Compound & Symmetry & Case & Method & Calculated electronic band gap [eV] \\
\hline
barium tantalum oxide BaTaO$_{3}$ & Pm-3m & fixed BaPaO$_{3}$ cell & DFT-PBEsol & 0.00 \\